Simulation summary

HISS gives vacant N site near the boundary between HfO$_2$ and GaN(0001) (0.9 Å inside GaN from its N-polar (000-1) interface with HfO$_2$ (interface 2), bonded to 3 Ga and 1 Hf) (remark: one site in one model; the defect moves or rebonds away from this site; includes a wider rearrangement of the stack; the same calculation in HSE06 missed its lab check) an effective correlation energy U (charge +2) of -0.04 eV and an effective correlation energy U (charge +1) of -0.09 eV.
HSE06 on r²SCAN geometries gives an H atom (neighbours Ga at 1.61 Å (which has 3 O), In at 2.14 Å (5 O); nearest O at 2.39 and 2.48 Å) at an O vacancy holding one H (charge -1; as H on metal; the missing O was bonded to 3 In and 1 Ga; nearest metals Ga at 1.9 Å, In at 2.4 Å, In at 2.6 Å, In at 2.7 Å and In at 3.1 Å) in amorphous ternary oxide containing indium and gallium in a mole ratio of 1 to 1 (remark: such values missed their lab check, which had only other elements; a learned potential made the glass; it may ionize in a larger cell; metals trap two of the electrons, and in HSE06 such forms are almost never as stable as charge +1; includes a lasting rearrangement of the glass) a quadrupole coupling C_Q of ²H of 0.063 MHz and a field-gradient asymmetry η of 0.47.
DD-PBE0 gives interstitial H in amorphous In2O3 (in cells of 150 atoms) (150-atom sample no. 1, Fermi level at the conduction band minimum, against ½H2) (remark: a learned potential made the glass; not checked against measurements; includes a lasting rearrangement of the glass) a formation energy at the most stable site (charge -1, as a hydroxyl beside two trapped electrons) of -0.20 eV.
CCSD(T)//ωB97X-D3(BJ) predicts that the gas-phase protolysis Nb(OH)2F3 + H2O → Nb(OH)3F2 + HF (remark: the same calculation in ωB97M-V missed its lab check on activation energies; the saddle lies below the separated products; a lower saddle may exist; its basis overbinds saddles with such heavy atoms, so the barrier is probably too low) has an activation enthalpy at 298 K (from separated reactants, singlet path) of 4.0 kJ/mol.
r²SCAN+rVV10 predicts that 2L MgI$_2$ with parallel AbC BcA stacking (registry given bottom first, anions in caps) (remark: not checked against measurements) has an energy relative to AbC AbC stacking of 1.82 meV per unit cell.
r²SCAN molecular dynamics predicts that one impact of a neutral 35 eV Ar atom on bare Mo(110) slab (at normal incidence, aiming point 0.1 Å from the highest Mo atom, line of incidence 0.10 Å from surface Mo and 1.47 Å from Mo at a depth of 2.1 Å, substrate at 0 K, when the force on the projectile peaks) (remark: one trajectory, not a mean) has a force on the projectile of 92.9 eV/Å, a distance from the projectile to the nearest Mo atom of 1.43 Å, a depth of the projectile (below the host's highest atom, negative above it) of -1.32 Å and a kinetic energy of the projectile of 1.99 eV.
HSE06 on r²SCAN+rVV10 geometries gives lanthanum-doped HfO$_2$ in the polar Pca2_1 phase, La on 6.25% of cation sites with compensating V_O on 1.56% of O sites (on a (111) polar-phase template at +3% epitaxial strain, in its own energetically favored orientation, one Hf$_{30}$La$_2$O$_{63}$ quasirandom configuration) (remark: not checked against measurements) an energy relative to the polar Pca21 film of -0.3 meV per formula unit.
r²SCAN+rVV10 gives 4H-SiC(11-20) with 22.4 H per nm² adsorbed onto the initially bare surface (periodic surface cell, 1.07 nm² in area) (remark: a rebuilt layer, which a real surface needn't reach) a mean Bader charge before the modification (surface Si bonded to 1 H of the added atoms) of 2.75 e, a mean Bader charge after the modification (surface Si bonded to 1 H of the added atoms) of 2.89 e, a mean length of the intact back bonds to C before the modification (surface Si bonded to 1 H of the added atoms) of 1.794 Å and a mean length of the intact back bonds to C after the modification (surface Si bonded to 1 H of the added atoms) of 1.865 Å.
HSE06 ΔSCF predicts that an added F atom (bonded to 1 Al at 1.73 Å; 0.3 Å into the amorphous Al2O3 from the interface) at an O vacancy with added H and F (charge +2; 1.5 Å into the amorphous Al2O3 from the interface) in a stack of a-Al$_2$O$_3$/a-In$_3$GaZn$_2$O$_8$ stack (remark: atoms' shifts narrowly missed their lab check; one small model of the interface; includes a wider rearrangement of the stack) has a core-level F 1s binding energy (on a scale that puts the mean O 1s line of the amorphous Al2O3 at 531 eV, calibrated to one measured line of each element) of 685.54 eV.
r²SCAN ΔSCF on r²SCAN+rVV10 geometries gives a surface F atom (bonded to Al, and to In of the adsorbate; 0.1 Å below the adsorbate-free surface's top heavy atom; one of 2 alike) beside reacted InMe3 (split into C2H6In (on Al and F) and CH3 (on Al)) on AlN(0001), with three F for every four top Al atoms (coverage 1.00 per nm²) (remark: its lab check passed, but had no case like this; the slab has an unscreened polarization field; the slab's own field lowers the top's lines by roughly 0.55 eV against the substrate's; other products may be lower) a core-level F 1s binding energy (from the vacuum level of the adsorbate-free surface, calibrated to one measured line) of 691.86 eV.
r²SCAN-D4//ωB97X-D3(BJ) predicts that the gas-phase silylation WH2Cp2 + Si2Cl6 → WH(SiCl3)Cp2 + SiHCl3 (remark: not checked against measurements) has a reaction enthalpy at 298 K of -69.9 kJ/mol.
binary-encounter-Bethe (BEB) theory on Hartree-Fock orbitals with an ωB97M-V threshold gives gaseous BCl(OEt) (name: chloro(ethoxo)boron) (remark: this method missed its lab check) a peak total electron-impact ionization cross section of 11.3 Å².
LC-ωPBE-D3(BJ)/SMD//B3LYP-D4 with no outer waters predicts that the aqueous conversion of [Mn(C6H4O2)(OH)(H2O)2]⁻ (distorted trigonal bipyramidal, sextet, ligand bound by 2 phenolic O) to [Mn(C6H4O2)(OH)(H2O)]⁻ (tetrahedral, sextet, ligand bound by 2 phenolic O) (balanced by liquid water; ligand, in any protonation state: catecholate) (remark: not checked against measurements) has a standard Gibbs energy change at 25 °C of -7.4 kJ/mol.
rev-vdW-DF2 gives the reaction Ta(N(CH3)2)5* → Ta(N(CH3)2)4* + N(CH3)2* on N-terminated ε-TaN(10-11) a Ta-N distance in the transition state (breaking bond) of 2.75 Å, a magnitude of the transition state's imaginary frequency (rigid slab) of 51 cm-1, a net Bader charge on the adsorbate in the transition state of -0.11 e and a zero-point correction to the forward barrier of -0.03 eV.
rev-vdW-DF2 gives the band of the skeletal bend at Si bonded to three C and O (mixed with the rock of CH3 bonded to Si; one mode per cell) at the reacting site after the step O-H* + SiMe3(NMe2) → O-SiMe3* + HNMe2 on hydroxylated (001) surface of monoclinic HfO$_2$ with 7.6 bridging OH groups per nm² (computational cell 1.1 nm² in area) (remark: such values missed their lab check in r2SCAN+rVV10; the product may have lower forms; less sure, as it couples to atoms that were held) a harmonic wavenumber of 301 cm-1.
ωB97M-V//r²SCAN+rVV10 gives the etch step (*Ge)2(*GeH)Ge(SH) + H2O(g) + H2O(g) → (*Ge)2Ge(OH)(SH) + *GeH2 + H2O(g) (H2O breaking the Ge-Ge dimer bond, with a second H2O as the proton's relay) on Ge(100)-(2×1) with one SH and one H on each dimer, all SH on the same side of the dimer row (Ge site with initial Ge–S 2.26 Å and Ge–Ge 2.45/2.46/2.50 Å, 1.28 nm² cell) (remark: not checked against measurements) a co-adsorption energy of both molecules before reaction (negative if bound) of -1.01 eV, a reaction energy (from the separated reactants to the separated products) of -0.15 eV, a reaction energy (from the separated reactants to the adsorbed products, before desorption) of -0.53 eV and a desorption energy of the gaseous product of 0.38 eV.
PBEsol ΔSCF on r²SCAN+rVV10 geometries gives a surface Ti atom (bonded to 5 N, and to O of the adsorbate; 0.2 Å above the adsorbate-free surface's top heavy atom) beside the adsorbed product of the step H2O → OH* + H* (H2O dissociates at a bond to H) on clean (100) surface of TiN (0.86 nm⁻² coverage) (remark: its lab check passed, but had no case like this; its calibration, in a metal, may not carry over; the product may have lower forms) a core-level Ti 2p3/2 binding energy (from the Fermi level, calibrated to one measured line) of 455.49 eV.
ωB97M-V/SMD//B3LYP-D4 predicts that Si-Ge bond breaking by OH⁻(aq) in SiGe modeled as a Si(OH)$_3$-Ge(GeH$_3$)$_3$ cluster (3 added explicit waters, c(etchant) = 1 mol/L, along the associative path) (remark: this method missed its lab check; ωB97M-V's barriers for Ge and SiGe are far above those from measured etch rates) has a gas-phase electronic part of the Gibbs energy barrier at 25 °C of 48.7 kJ/mol, a continuum solvation part of the Gibbs energy barrier at 25 °C of 8.5 kJ/mol, a zero-point part of the Gibbs energy barrier at 25 °C of -5.0 kJ/mol, a thermal enthalpy part of the Gibbs energy barrier at 25 °C of -0.8 kJ/mol and an entropic (-TΔS) part of the Gibbs energy barrier at 25 °C of 0.9 kJ/mol.
LAK with a full core hole on r²SCAN geometries gives an O atom (neighbours Ga at 1.84 Å (which has 4 O), Ga at 1.88 Å (4 O), Ga at 1.92 Å (5 O); 1.85 Å from the defect) at an O vacancy (charge +2; the missing O was bonded to 2 Ga and 1 Zn; nearest metals Ga at 1.9 Å, Ga at 2.2 Å, Zn at 2.5 Å, Ga at 3.4 Å and Ga at 3.5 Å) in amorphous ternary oxide containing gallium and zinc in a mole ratio of 2 to 1 (spectral broadening 1 eV, measured ZnO peak used as the energy calibration standard) (remark: not checked against measurements; a learned potential made the glass) a peak cross-section of the O K-edge absorption (1st of 2 peaks) of 1.45 Mb and a peak cross-section of the O K-edge absorption (2nd of 2 peaks) of 0.46 Mb.
r2SCAN gives a Ge DB backed by three Ge atoms near the Ge(001)/Al$_2$O$_3$ interface (0.6 Å into the Ge from interface 2, the lower (001) face of Ge against Al2O3, total charge -1, reaction: Ge-H + H in a bond of the channel → bare Ge + H2) (remark: one path at one site in one model; the bonds that change differ from those named; the products have a lower arrangement; only H's modes are counted; not checked against measurements) a zero-point correction to the forward barrier (with hydrogen) of -0.110 eV, a zero-point correction to the forward barrier (with deuterium) of -0.078 eV, a zero-point correction to the reverse barrier (with hydrogen) of -0.080 eV, a zero-point correction to the reverse barrier (with deuterium) of -0.057 eV, a zero-point correction to the reaction energy (with hydrogen) of -0.030 eV and a zero-point correction to the reaction energy (with deuterium) of -0.021 eV.
PBEsol on r²SCAN geometries gives an added Sc atom in a-SiN:H (H content 20 at.%) (energetically preferred site of each cell, arithmetic mean over cells) (remark: not checked against measurements; the glass is a bond-switching model; the guest binds to a flaw of the glass in some cells) a transition level above valence band (+3/+1) of 0.64 eV and a transition level above valence band (+1/0) of 2.83 eV.
r2SCAN predicts that the Si-Si pair (SiY–SiY) in bixbyite yttrium sesquioxide (ground-state configuration in each charge state) (remark: not checked against measurements) has a relaxation volume (charge +2, Fermi level at the valence band top) of -26.0 Å³, a relaxation volume (charge +2, Fermi level at the conduction band bottom) of -17.3 Å³, a slope of the formation energy with tensile biaxial strain in the (001) plane (charge +2, Fermi level at the valence band top, minimum over orientations) of 112 meV/%, a slope of the formation energy with tensile biaxial strain in the (001) plane (charge +2, Fermi level at the valence band top, maximum over orientations) of 338 meV/%, a slope of the formation energy with tensile strain under uniaxial stress along [110] (charge +2, Fermi level at the valence band top, minimum over orientations) of -17 meV/% and a slope of the formation energy with tensile strain under uniaxial stress along [110] (charge +2, Fermi level at the valence band top, maximum over orientations) of 155 meV/%.
PBEsol predicts that cleavage along a (0001) plane decorated with B interstitials in hexagonal cobalt metal (space group P6$_3$/mmc) (B areal density 4.78 nm⁻², i.e. 1 per 4 in-plane primitive cells, uncharged cell, interlayer spacing 1.98 Å at the cut) (remark: not checked against measurements; a lower form of the guests in the crystal wasn't tried) has a change in the relaxed work of separation per B atom (its segregation energy from the crystal to the new surface, negative if it embrittles) of -0.02 eV, a relative change in the relaxed work of separation (from the pure crystal's) of -0.3 % and a relaxed work of separation (both faces together) of 5.05 J/m².
r2SCAN gives S substituting for Al at the coincidence interface of Al3Sc(111) with N-terminated wurtzite AlN(000-1) (one solute atom per 1.16 nm², matched at 4:13 surface cells, rotated by 13.9°, AlN strained by 3.2% and 3.2%) (remark: this method missed its lab check; an idealized interface, with no sites tried inside the AlN; the conductor would break within itself first; the fracture surfaces are metastable) a Rice-Wang change in the work of separation per solute atom (negative if embrittling) (solute on the Al3Sc fracture surface) of -1.10 eV and a change in the work of separation per area (solute on the Al3Sc fracture surface) of -0.15 J/m².